Calculated properties

Hf4PtSe6Te4 (P3m1); BEEF-vdW; electronic DOS in a window of about ±0.4 eV centered on the Fermi energy: 0.215 states/eV per atom
Ag2FeGeSe4 (Pm), aluminum dopant on a germanium site (Al_Ge), 1 in 4; r2SCAN+rVV10 (remark: doubtful: it includes the strain energy of another functional's geometry); substitution energy: -1.6 eV